HSE06 run on rhombohedral Pd3C [R-3c, #167] finished: calculated band gap = 0.00 eV
SCAN+rVV10 run on orthorhombic YbBr2 [Pnnm, #58], (010) facet, 10.1 Å film (remark: 4f levels left out) finished: calculated band gap = 5.04 eV
HSE06 run on trigonal V3Mo2Cr4 [P-3m1, #164], (10-10) facet, 10.8 Å film finished: calculated band gap = 0.00 eV
r2SCAN run on Cu3AgCd2Si2S4Te4 [C2] finished: calculated band gap = 0.59 eV
HSE06 run on CsZnCd3PAs2 [Fmmm] finished: calculated band gap = 0.90 eV
r2SCAN run on rhombohedral Au2AgZn [R-3m, #166], (11-20) facet, 4.3 Å film finished: calculated band gap = 0.00 eV
HSE12 run on rhombohedral Au2Cu3 [R-3m, #166], (0001) facet, 7.1 Å film finished: calculated band gap = 0.00 eV
HSE12 run on tetragonal Ag4Cu [I4/m, #87], (101) facet, 10.0 Å film finished: calculated band gap = 0.00 eV
optPBE-vdW run on tetragonal LaNi9In2 [P4/mbm, #127], (100) facet, 8.2 Å film finished: calculated band gap = 0.00 eV
HSE06 run on tetragonal CoPd3 [P4/mmm, #123], (110) facet, 7.6 Å film finished: calculated band gap = 0.00 eV
r2SCAN+SOC run on monoclinic In3Ga2Sn2 [C2/m, #12], (100) facet, 5.1 Å film finished: calculated band gap = 0.00 eV
HSE03 run on monoclinic NbP2 [C2/m, #12] finished: calculated band gap = 0.00 eV
r2SCAN run on triclinic LaPd8In2 [P-1, #2], (010) facet, 12.3 Å film finished: calculated band gap = 0.00 eV
HSE06 run on orthorhombic Ga2AlN2P [Imm2, #44] finished: calculated band gap = 1.03 eV
HSE06 run on PtZn4Ag4 [Cm] finished: calculated band gap = 0.00 eV
HSE06 run on tetragonal V4WRu [P4/mmm, #123], (101) facet, 11.3 Å film finished: calculated band gap = 0.00 eV